Simulation summary

amorphous WO3 surface bearing 4.1 OH groups per square nanometer, a model of the native oxide on W metal, reaction O-H* + Hf(NMe2)4 → O-Hf(NMe2)3* + HNMe2 (Hf(NMe2)4 = tetrakis(dimethylamido)hafnium) at a full inhibitor layer of 3-hexyne (bound by hexyne + H* → C6H11*; 2.7 per nm²), less one molecule per cell,, A = 1.46 nm² per cell by r2SCAN+rVV10 (remark: not checked against measurements; one patch of a glass that a learned potential made; other bonds change too) => energy of the adsorbed products relative to the separated reactants -1.51 eV, overall reaction energy, separated reactants to separated products -0.57 eV
(-111) facet of monoclinic HfO2 bearing 2.3 terminal and 2.3 bridging hydroxyl (OH) groups per square nanometer, reaction C3H9OSi* + H* → C3H10OSi at a full inhibitor layer of (dimethylamino)trimethylsilane (bound by SiMe3(NMe2) + H* → SiC3H9* + C2H7N; 3.1 per nm²), A = 1.31 nm² per cell by ωB97M-V//r2SCAN+rVV10 (remark: r2SCAN+rVV10 missed its lab check on layers' densities and losses) => reaction energy to the adsorbed products 0.69 eV, energy change of reaction, with the gaseous product released from the surface 2.09 eV, byproduct desorption energy, E_des 1.40 eV
model native oxide of Mo: a-MoO3, 4.1 OH nm⁻², tetrakis(dimethylamido)hafnium adsorbed on a full inhibitor layer of pyridine (bound by pyridine → C5H4N* + H*; 2.0 per nm²), A = 1.46 nm² per cell by transition-state theory on rev-vdW-DF2//r2SCAN+rVV10 (remark: not checked against measurements; one patch of a glass that a learned potential made; with estimated vibrations) => kB T² d ln k_des/dT for molecular desorption at 250 °C 0.81 eV, log10 of the molecular desorption rate constant in s⁻¹ at 150 °C 9.5, log10 of the molecular desorption rate constant in s⁻¹ at 250 °C 11.3, log10 of the molecular desorption rate constant in s⁻¹ at 350 °C 12.6
clean TiN(100) surface, reaction [C6H13S]* + Mo(CO)6 → [C6H13S]Mo(CO)5* + CO at a full inhibitor layer of hexanethiol (bound by HexSH → C6H13S* + ½ H2; 5.6 per nm²), 1.78 nm² supercell, gas pressure 10 Pa by transition-state theory on rev-vdW-DF2//r2SCAN+rVV10 (remark: not checked against measurements; from a constrained structure, not a true saddle; its electronic state is in doubt; with estimated vibrations) => Arrhenius parameter Ea for the rate constant from the adsorbed state at 250 °C 6.10 eV, log10(k/s⁻¹) from the adsorbed state at 250 °C -48.2
clean ruthenium (0001) surface, HfCl4 adsorbed on a full inhibitor layer of benzenethiol (bound by PhSH → C6H5S* + ½ H2; 1.9 per nm²), A = 1.57 nm² per cell by r2SCAN+rVV10 (remark: not checked against measurements) => molecular adsorption energy, E(surface + molecule) − E(surface) − E(molecule) -0.89 eV
NH2-terminated α-cristobalite SiO2(101) (4.9 NH2/nm²), reaction N-H* + MoOCl4 → N-MoCl4(OH)*, A = 1.63 nm² per cell by r2SCAN+rVV10 (remark: other bonds change too; the saddle may be that of another motion; the slab has a lower form; the surface is metastable, as it has a lower form) => net Bader charge of the reacting Mo atom at the TS 2.45 e, net Bader charge of the reacting O atom at the TS -1.00 e
wurtzite CoO(0001) with 5.7 bridging OH per nm² (a model of cobalt's native oxide), reaction O-H* + Hf(NO3)4 → O-Hf(NO3)3* + HNO3, 1.40 nm² cell by r2SCAN+rVV10 (remark: not checked against measurements) => energy of the adsorbed products relative to the separated reactants -1.70 eV, overall reaction energy, separated reactants to separated products -1.43 eV, byproduct desorption energy, E_des 0.28 eV
bare Cu(111), reaction AlH3(NMe3) → AlH2(NMe3)* + H* (AlH3(NMe3) = trihydrido(trimethylamine)aluminium) at a full inhibitor layer of butanethiol (bound by BuSH → C4H9S* + ½ H2; 6.1 per nm²), 1.48 nm² cell by rev-vdW-DF2//r2SCAN+rVV10 (remark: not checked against measurements; a surface atom is drawn up, over an unknown barrier; from a constrained structure, not a true saddle) => ΔE‡ relative to the separated reactants 3.04 eV, ETS − EIS, with the adsorbed state as initial state (IS) 3.30 eV
Si(100)-(2×1), with one Cl on each dimer atom, reaction Ru(PhEt)(Et-chd) → Ru(PhEt)* + Et-chd (Ru(PhEt)(Et-chd) = (1-ethyl-1,4-cyclohexadiene)(ethylbenzene)ruthenium), 1.18 nm² cell, gas at 10 Pa by transition-state theory on r2SCAN+rVV10 (remark: this method missed its lab check on sticking probabilities; a lower path may exist; a spin crossing wasn't calculated; an electron probably moves on adsorption; crowded by its periodic images) => base-10 logarithm of the per-site net rate in s⁻¹ at 150 °C, assuming no competing reactions -15.2, base-10 logarithm of the per-site net rate in s⁻¹ at 250 °C, assuming no competing reactions -12.3, base-10 logarithm of the per-site net rate in s⁻¹ at 350 °C, assuming no competing reactions -10.4, base-10 logarithm of the per-site net rate in s⁻¹ at 450 °C, assuming no competing reactions -8.9
clean platinum (111) surface, reaction Ru(acac)2(CO)2 → C12H13O6Ru* + H* (by C-H scission; Ru(acac)2(CO)2 = bis(acetylacetonato)dicarbonylruthenium), A = 1.67 nm² per cell by optB88-vdW//r2SCAN+rVV10 (remark: r2SCAN+rVV10 missed its lab check on barriers; its electronic state is in doubt) => ΔE‡ relative to the separated reactants -1.35 eV
a-InGaZnO4 slab with 6.9 surface OH per nm², reaction Ru(PhEt)(Et-chd) → Ru(PhEt)* + Et-chd (Ru(PhEt)(Et-chd) = (1-ethyl-1,4-cyclohexadiene)(ethylbenzene)ruthenium), 1.16 nm² supercell, gas pressure 10 Pa by transition-state theory on HSE06-D3(BJ)//r2SCAN+rVV10 (remark: not checked against measurements; one patch of a glass that a learned potential made; the slab has a lower form; with estimated vibrations) => Ea for desorption of the gaseous product (Arrhenius, 250 °C) 0.84 eV, log10 of the rate coefficient for desorption of the gaseous product in s⁻¹ at 250 °C 6.3
clean tungsten (110) surface, tricarbonyl(cycloheptatriene)molybdenum adsorbed on a full inhibitor layer of aniline (bound by aniline → C6H6N* + ½ H2; 2.7 per nm²), less one molecule per cell,, A = 1.48 nm² per cell by rev-vdW-DF2//r2SCAN+rVV10 (remark: not checked against measurements) => molecular adsorption energy, E(surface + molecule) − E(surface) − E(molecule) -1.09 eV
clean NiAl(110) surface, reaction HfCp(NMe2)3 → Hf(C5H5)(NMe2)2* + NMe2* (HfCp(NMe2)3 = (cyclopentadienyl)tris(dimethylamido)hafnium), 0.92 nm² supercell, gas pressure 10 Pa by transition-state theory on optB88-vdW//r2SCAN+rVV10 (remark: r2SCAN+rVV10 missed its lab check on sticking probabilities; crowded by its periodic images; the product can fall back, so it assumes a further step that takes 1 s; the saddle may be that of another motion) => base-10 logarithm of the per-site net rate in s⁻¹ at 150 °C, assuming no competing reactions -8.0, base-10 logarithm of the per-site net rate in s⁻¹ at 250 °C, assuming no competing reactions -10.1, base-10 logarithm of the per-site net rate in s⁻¹ at 350 °C, assuming no competing reactions -11.5, base-10 logarithm of the per-site net rate in s⁻¹ at 450 °C, assuming no competing reactions -12.5
amorphous Al2O3 with 7.2 OH per nm², reaction O-H* + MoO2(acac)2 → O-MoO2(acac)* + Hacac (MoO2(acac)2 = bis(acetylacetonato)dioxomolybdenum) at a full inhibitor layer of acetic acid (bound by AcOH + OH* → C2H3O2* + H2O; 5.4 per nm²), less one molecule per cell,, 1.11 nm² cell by r2SCAN+rVV10 (remark: one patch of a glass that a learned potential made; the inhibitors move aside, over an unknown barrier; the reference layer relaxed to a lower form; the slab has a lower form) => shorter reacting H-O distance at the transition state 1.05 Å, longer reacting H–O bond distance at the saddle point 1.49 Å, shortest reacting Mo–O distance at the TS (of 3) 2.25 Å, reacting molybdenum–oxygen distance at the transition state, longest of 3 2.88 Å
bare Mo(110), reaction MoF6 → MoF5* + F* at a full inhibitor layer of butanal (bound by butanal → C4H7O* + ½ H2; 5.9 per nm²), 1.54 nm² cell, gas at 10 Pa by transition-state theory on rev-vdW-DF2//r2SCAN+rVV10 (remark: not checked against measurements; each molecule is taken to wait as the bound ion; from a constrained structure, not a true saddle; the adsorbed precursor is ionized, so this holds only at about one per cell; the inhibitors move aside, over an unknown barrier; the product can fall back, so it assumes a further step that takes 1 s; the top may be a constrained point on the way into the layer; with estimated vibrations) => base-10 logarithm of the per-site net rate in s⁻¹ at 250 °C, assuming no competing reactions -7.8, base-10 logarithm of the per-site net rate in s⁻¹ at 400 °C, assuming no competing reactions -8.4, base-10 logarithm of the per-site net rate in s⁻¹ at 550 °C, assuming no competing reactions -9.1
bare tetragonal W2N(001), β-Mo2N-type, bis(ethylcyclopentadienyl)ruthenium adsorbed on a full inhibitor layer of (dimethylamino)trimethylsilane (bound by SiMe3(NMe2) → SiC5H14N* + ½ H2; 2.0 per nm²), A = 1.46 nm² per cell by transition-state theory on rev-vdW-DF2//r2SCAN+rVV10 (remark: not checked against measurements; its electronic state is in doubt; the slab has a lower form; with estimated vibrations) => kB T² d ln k_des/dT for molecular desorption at 250 °C 0.80 eV, log10 of the molecular desorption rate constant in s⁻¹ at 150 °C 8.7, log10 of the molecular desorption rate constant in s⁻¹ at 250 °C 10.5, log10 of the molecular desorption rate constant in s⁻¹ at 350 °C 11.8
β-Si3N4(0001) with 6.0 OH and 6.0 NH per nm², carrying the product of O-H* + Ru(dmpd)2 → O-Ru(dmpd)* + Hdmpd, reaction Ru(dmpd)* + H2 → RuH(dmpd)* + H* (with that H on an atom that held the fragment), 1.50 nm² cell, gas at 10 Pa by transition-state theory on ωB97M-V//r2SCAN+rVV10 (remark: not checked against measurements; the precursor's own reaction is doubtful; the product can fall back, so it assumes a further step that takes 1 s; the slab has a lower form) => base-10 logarithm of the per-site net rate in s⁻¹ at 150 °C, assuming no competing reactions -12.7, base-10 logarithm of the per-site net rate in s⁻¹ at 250 °C, assuming no competing reactions -12.3, base-10 logarithm of the per-site net rate in s⁻¹ at 350 °C, assuming no competing reactions -12.1, base-10 logarithm of the per-site net rate in s⁻¹ at 450 °C, assuming no competing reactions -11.9
hydroxylated monoclinic ZrO2(-111), with 4.5 bridging OH per nm², HfCl4 adsorbed on a full inhibitor layer of acetic acid (bound by AcOH + OH* → C2H3O2* + H2O; 4.5 per nm²), less one molecule per cell,, 1.33 nm² cell by transition-state theory on ωB97M-V//r2SCAN+rVV10 (remark: not checked against measurements; with estimated vibrations) => kB T² d ln k_des/dT for molecular desorption at 250 °C 2.48 eV, log10 of the molecular desorption rate constant in s⁻¹ at 150 °C -12.3, log10 of the molecular desorption rate constant in s⁻¹ at 250 °C -6.6, log10 of the molecular desorption rate constant in s⁻¹ at 350 °C -2.8